Simulation summary

Within r²SCAN, ScPd₅Al [P4/mmm] is found to have a Bader volume averaged over Sc sites of 10.0 Å³, a Bader volume averaged over Pd sites of 19.2 Å³ and a Bader volume averaged over Al sites of 5.6 Å³. Within r²SCAN, Mg6NiAg5 [Immm] is found to have a Bader volume averaged over Mg sites of 6.1 Å³, a Bader volume averaged over Ni sites of 26.9 Å³ and a Bader volume averaged over Ag sites of 28.8 Å³. SrCa₈Pd₆ [R3̄] was studied in r²SCAN, where its Bader volume averaged over Sr sites equals 20.7 Å³, its Bader volume averaged over Ca sites equals 16.4 Å³ and its Bader volume averaged over Pd sites equals 41.0 Å³. RbTlIBr [P4/mmm] was studied in r2SCAN+rVV10, where its Bader volume averaged over Rb sites equals 28.6 Å³, its Bader volume averaged over Tl sites equals 36.2 Å³, its Bader volume averaged over I sites equals 55.5 Å³ and its Bader volume averaged over Br sites equals 46.6 Å³.